crystal  theory  remark  dissociation energy at 0 K [eV]
gas-phase dissociation Sn(OtBu)⁻ → Sn⁻ + OtBu  ωB97M-V//ωB97X-D3(BJ)  not checked against measurements  2.98